Calculations on Ga-site Na in Ga2Ag2SeS3 [C2, monoclinic] with r2SCAN, against HSE06's band edges yield a donor depth below Ec of 1.68 eV, an EA − EV of 0.80 eV and a distance of the deepest charge transition level from the closer band edge of 0.80 eV.
Calculations on interstitial N in BiNbO4 [P-1] with r2SCAN, against HSE06's band edges yield a donor depth below Ec of 2.23 eV, an EA − EV of 1.82 eV and a distance of the deepest charge transition level from the closer band edge of 1.82 eV.